Q: What does PBEsol give for the (100) surface plane of tetragonal hafnium titanate (HfTiO$_{4}$) (space group I$\bar{4}$m2, tetragonal) (film thickness 3.9 Å)?
A: The calculated band gap is 3.7 eV.
In experiments on HfTiO4 (orthorhombic, Pbcn), the optical gap is 3.42 eV (film, annealed, indirect allowed transition, XPS Hf:Ti 0.38:0.62, optical absorption).

Task: estimate the PBE result for a tetragonal HfNi$_{2}$Si$_{2}$(100) slab (space group I4/mmm, tetragonal) (film thickness 3.8 Å).
Answer: density of states within about 0.2 eV of the Fermi level 0.597 states/eV per atom

Task: estimate the PBEsol result for Cs2Pt3Se4 (space group Fmmm).
Answer: calculated band gap 1.2 eV

Task: estimate the LDA result for a Br-for-Te substitution (Br$_\text{Te}$) in trigonal CdBeSeTe (space group P3m1, trigonal) (substitution level 1/9) (remark: doubtful: it includes the strain energy of another functional's geometry).
Answer: substitution energy 0.8 eV

Task: estimate the PBE result for Pb2HfTiO6 (space group I4/m).
Answer: energy of formation -2.5 eV per atom

Q: What does PBEsol give for monoclinic PtNiGeSi (space group P2$_{1}$/m, monoclinic) (remark: without LO-TO splitting)?
A: The top optical phonon is 372 cm⁻¹.

Q: What does PBE give for a sheet of Si3GeC4 (remark: doubtful: the cell and its end members may not have kept one structure)?
A: The energy of mixing from SiC and GeC as such sheets is 4.486 meV/atom.

Q: What does PBE give for K2TaBiO6 (space group Fm-3m)?
A: The bulk modulus is 133 GPa.

Q: What does LDA give for the (11$\bar{2}$0) surface plane of rhombohedral silver bifluoride (AgHF$_{2}$) (space group R$\bar{3}$m, rhombohedral) (film thickness 3.7 Å)?
A: The electron affinity is 4.5 eV.

Q: What does PET-OMat-S (machine-learned potential) give for a Ga-for-Si substitution (Ga$_\text{Si}$) in monoclinic Y$_{2}$AlSi$_{2}$ (space group C2/m, monoclinic) (substitution level 1/14)?
A: The substitution energy is 0.4 eV.

Q: What does PBE+D3(BJ) give for P substituting for S (site 1 of 5) in Sn3S5Se (space group P3m1) (1 in 20)?
A: The net spin moment of the cell is 1 μB and the largest spin moment on one atom is 0.220 μB.

Task: estimate the r2SCAN result for a tetragonal In$_{5}$PAs$_{4}$(100) slab (space group I$\bar{4}$m2, tetragonal) (film thickness 4.3 Å).
Answer: mean distance to the nearest neighbour 2.563 Å, distance between the film's outermost nuclei 2.899 Å and shortest distance between two atoms 2.484 Å

Task: estimate the PBE result for a trigonal In$_{3}$NPAs(11$\bar{2}$0) slab (space group P3m1, trigonal) (film thickness 8.1 Å).
Answer: ionization potential 5.1 eV

Q: What does PBE give for a cubic Li$_{3}$Cd(110) slab (space group Fm$\bar{3}$m, cubic) (film thickness 11.6 Å)?
A: The work function is 3.4 eV.

Task: estimate the LDA result for the (10-10) surface of ScGaN2 (space group R-3m) (4.5 Å film).
Answer: electron affinity 3.3 eV

Q: What does PBEsol give for a film, in (110) orientation, of gallium nitride (GaN) (~10 Å thick, outermost Ga replaced by Al)?
A: The ionization potential is 5.6 eV.

Task: estimate the PBE+D3(BJ) result for a free-standing 2D crystal of hexagonal PbZnTe$_{2}$ (space group P6$_{3}$mc, hexagonal) (2-layer stack) (remark: doubtful).
Answer: ionization potential 5.0 eV

Task: estimate the PW91 result for a free-standing 2D crystal of gallium(II) sulfide (GaS).
Answer: ionization potential 6.1 eV

Q: What does r2SCAN+D3(BJ) give for the neutral Ta vacancy (V$_\text{Ta}$) (site 1 of 2) in orthorhombic Ta$_{2}$WMoS$_{8}$ (space group Pmm2, orthorhombic) (periodic cell with 24 atoms)?
A: The density of states within about 0.4 eV of the Fermi level is 0.427 states/eV per atom.

Q: What does optB86b-vdW give for Sr2Ir3O8 (space group R-3m) (remark: doubtful: the average over energy may be far from the value at the Fermi level itself, and can even change the other way)?
A: The density of states within about 0.4 eV of the Fermi level is 0.463 states/eV per atom.

Task: estimate the PBE result for a rhombohedral PdZn(11$\bar{2}$0) slab (space group R$\bar{3}$m, rhombohedral) (film thickness 7.1 Å).
Answer: density of states within about 0.2 eV of the Fermi level 0.333 states/eV per atom

Task: estimate the PBEsol result for a monoclinic PtPdTe$_{4}$(010) slab (space group P2$_{1}$/c, monoclinic) (film thickness 9.9 Å).
Answer: work function 4.6 eV

Q: What does MACE-MPA-0 (machine-learned potential) give for orthorhombic TaNb$_{5}$N$_{6}$ (space group Pmm2, orthorhombic)?
A: The shear modulus (Hill average) is 175.6 GPa and the Young's modulus (Hill average) is 460.6 GPa.

Task: estimate the r2SCAN+D3(BJ)-ATM result for an orthorhombic Ga$_{2}$AlSb$_{3}$(110) slab (space group C222$_{1}$, orthorhombic) (film thickness 11.6 Å).
Answer: ionization potential 4.7 eV